Computed values

Formula	Case	Method	Remark	Harmonic vibrational frequency [cm^-1]
α-cristobalite SiO2(101) surface with 2.4 trimethylsiloxy and 2.4 OH groups per nm²	gain peak (mostly the umbrella of CH3 bonded to Si) in the infrared difference spectrum (after less before, reacting groups only, field normal to the surface, 20 cm-1 line width) of the step O-H* + HfCl4 → O-HfCl3* + HCl, supercell cross-section 1.6 nm²	r²SCAN+rVV10	such values missed their lab check in r2SCAN+rVV10; one of several forms of this termination; the product may have lower forms	1266